At the r²SCAN ΔSCF level, a Ti_{Si}-Cᵢ pair in 4H-carborundum (4H polytype, charge -2, on the Si site with 4 C at 1.88 to 1.89 Å and the C site with 4 Si at 1.88 to 1.90 Å, atom: C with 1 C at 1.46 Å, 2 Si at 1.73 to 1.85 Å and 1 Ti at 1.96 Å, part of the defect) (remark: such values missed their lab check) shows a C 1s core-level shift with respect to the site-averaged pristine bulk value of -2.40 eV, an initial-state component of the C 1s XPS chemical shift, referenced to the mean of all carbon sites in the defect-free crystal of -2.12 eV and a final-state relaxation contribution to the C 1s BE shift from the perfect-lattice C site average of -0.28 eV.